Calculated properties

- laurionite-type Ba(OH)I, V_I: r2SCAN+rVV10 with HSE06 band edges number of unpaired electrons per defect of charge +1 0.00, number of unpaired electrons per defect of charge 0 1, number of unpaired electrons per defect of charge -1 0.00
- wurtzite CuH, (10-10) surface, outermost layer CuH, subsurface CuH: DFT (r2SCAN) surface energy γ 0.55 J/m²